First-principles data

When Ni5Zn4Al (P4/mmm) is calculated with r2SCAN, the bulk modulus B is 171 GPa.